Ti5NbN6 in C2/m
functional: r2SCAN
DOS within ~0.4 eV of EF: 0.406 states/eV per atom